Calculated properties

RPBE on rescaled rev-vdW-DF2 geometries gives inward diffusion of B at the Ru(10-10) surface (1.4 B atoms/nm², from its most stable site up to 2.15 Å deep to that 2.15 to 4.3 Å deep) (remark: not checked against measurements; a host atom moved far off its site) an overall barrier (without zero-point energy) of 2.41 eV.

RPBE on rescaled rev-vdW-DF2 geometries gives H diffusion into the Co/Si-terminated CoSi2(110) surface (weakest-bound of 8 H adatoms per supercell (9.9 atoms/nm²), from its preferred subsurface site in the top 2.15 Å to its preferred site 2.15 to 4.3 Å below the surface, others still adsorbed) (remark: not checked against measurements) an overall barrier (without zero-point energy) of 0.24 eV.

HSE06-D3(BJ)//r2SCAN+rVV10 gives the reaction SnH3* + H* → SnH2* + H2(g) (elimination from an adsorbed fragment; the group's H leaves with the other site's H) at two bonded surface atoms (Si-SnH3 and Si-H) on otherwise hydrogen-terminated Si(110) surface (1.25 nm² supercell) (remark: not checked against measurements; the path ends above the lowest product, and the step's own rise may be far lower; the path's product lies well above the lowest) an overall barrier (largest rise from any state to a later one, desorption included) of 1.99 eV.

rev-vdW-DF2//r2SCAN+rVV10 gives the ligand transfer F* + Al(C2H5)3 → C2H5* + AlF(C2H5)2, which hands C2H5 to a top Al atom (originally bonded to 4 F and 2 O) on amorphous AlOF (1.39 nm² cell) (remark: r2SCAN+rVV10 missed its lab check on barriers; a higher saddle may lie on the way; a lower path may exist; a more strongly bound state lies off this path; one site of one small amorphous model; the saddle may be that of another motion; the starting site has a lower form) an overall barrier (largest rise from any state to a later one, desorption included) of 1.37 eV.

r2SCAN+rVV10 on rescaled rev-vdW-DF2 geometries predicts that outward C diffusion at NiSi(010) (Ni/Si termination) (cell convention b < a < c, C, 1.7 nm⁻², most stable site with depth d ≤ 2.15 Å → most stable site on the surface) (remark: not checked against measurements; a host atom moved far off its site; the saddle leads to a state with a displaced host atom) has an overall barrier (without zero-point energy) of 0.76 eV.

RPBE on rescaled rev-vdW-DF2 geometries gives O diffusion into the Si-terminated (112) surface of tetragonal MoSi2 (weakest-bound atom of a 9.7 atoms/nm² O adlayer (8 per supercell), from its preferred adsorption site to its preferred subsurface site in the top 2.15 Å, others still adsorbed) (remark: not checked against measurements; the layer reconstructs the surface, and other reconstructions may be lower; metastable, as a structure with another adatom moved lies lower) an overall barrier (without zero-point energy) of 1.47 eV.

BEEF-vdW on rescaled rev-vdW-DF2 geometries gives O migration toward the Sc-terminated (010) face of ScSi from below (cell axes with c < a < b, O density 1.7 nm⁻², from the best site ≤ 2.15 Å beneath the surface to the best surface site) (remark: not checked against measurements; run without spin, though it may be magnetic) an overall barrier (without zero-point energy) of 1.34 eV.

rev-vdW-DF2//r2SCAN+rVV10 gives the reaction N-H* + N-SiHCl2* → (N)2SiHCl* + HCl (later ligand exchange; following N-H* + SiHCl3 → N-SiHCl2* + HCl; the grafted Si is bonded to one NH of the surface) on β-Si3N4(0001) substrate with reactive-site densities of 6.0 NH2/nm² and 6.0 NH/nm² (1.50 nm² surface cell) (remark: r2SCAN+rVV10 missed its lab check on barriers; a higher saddle may lie on the way; the path ends above the lowest product, and the step's own rise may be far lower; the saddle covers only a later part of the step) an overall barrier (largest rise from any state to a later one, desorption included) of 1.80 eV.

r2SCAN+rVV10 on rescaled rev-vdW-DF2 geometries gives outward diffusion of F at the Pd(111) surface (the most weakly bound atom of an adsorbed layer of 5.0 F atoms/nm² (3 per cell), with the others left on the surface, from its most stable site 2.15 to 4.3 Å deep to that on the surface) (remark: not checked against measurements; a host atom moved far off its site; the saddle leads to a state with a displaced host atom) an overall barrier (without zero-point energy) of 0.81 eV.

HSE06-D3(BJ)//r2SCAN+rVV10 gives the etch step *OH + *OH → *O + H2O(g) (H2O forming from OH and a neighbouring OH; once the site has reacted with 2 HBr) on clean alpha-Al2O3 (1-102) (1.22 nm² surface cell) (remark: not checked against measurements; a higher saddle may lie on the way; includes a rearrangement after desorption; the initial surface may have a lower form) an overall barrier (largest rise from any state to a later one, desorption included) of 2.84 eV.

rev-vdW-DF2//r2SCAN+rVV10 gives the reaction O-H* + In(NMe2)3 → O-In(NMe2)2* + HNMe2 (first ligand exchange) on hydroxylated α-cristobalite SiO2(101) (single silanols, 4.9 OH/nm²) (1.63 nm² supercell) (remark: r2SCAN+rVV10 missed its lab check on barriers; no saddle was found; other bonds change too) an overall barrier (largest rise from any state to a later one, desorption included) of 0.92 eV.

rev-vdW-DF2 predicts that outward B diffusion at the Al-terminated (110) surface of γ-TiAl (indices of the four-atom cell, 1.5 B atoms/nm², from its most stable site up to 2.15 Å deep to that on the surface) (remark: not checked against measurements) has an overall barrier (without zero-point energy) of 1.73 eV, a zero-point correction to the barrier of -0.04 eV and a rate prefactor (300 °C) of 1e+13 s⁻¹.